First-principles data

We ran r²SCAN, from the optical spectrum on TaSeS (space group P6₃/mmc, No. 194) and found that its plasma energy of the free electrons is 3.39 eV.
We ran PBEsol, from the optical spectrum on CdCa₂Sr (space group Cmcm, No. 63) (wavelength: 532, thickness: 10) and found that its plasma energy of the free electrons is 3.03 eV.